Calculated properties

Task: estimate the LDA result for ZnSiN2 (R-3m, rhombohedral).
Answer: θD^el 761.0 K

Task: estimate the PBE0@PBE result for ordered Si0.5Ge0.5 (C2/m, monoclinic) (+0.75% biaxial strain in the (100) plane).
Answer: calculated Eg^dir 1.655 eV

Task: estimate the GGA-PBEsol result for WTiSi2 (Imm2, orthorhombic) (+0.5% uniaxial strain along [001]).
Answer: longest center-to-vertex distance in the W coordination polyhedron 3.083 Å and mean strain normal to the load axis -0.134 %

Task: estimate the GGA-PBEsol result for ScInN2 (R-3m).
Answer: electron band mass 0.69 m_e